First-principles data

With HSE06 hybrid DFT, we obtain for an O vacancy in amorphous In-Ga-Zn oxide (In:Ga:Zn = 3:1:1) (mean over 3 sites with 2 In + 1 Ga around the O site, Fermi level at the conduction band minimum, against ½O2) (remark: a learned potential made the glass; not checked against measurements; some of its traps are shallow in r2SCAN, and may ionise in a larger cell) a charged-state formation energy (q = 0) of 3.31 eV. Calculations on CHCCC/Al<sub>3</sub>Ta(110) (Al-terminated) with RPBE//rev-vdW-DF2 (remark: the same calculation in rev-vdW-DF2 missed its lab check) yield an E<sub>f</sub> (vs. CH<sub>4</sub>(g), H<sub>2</sub>(g)) of 7.88 eV.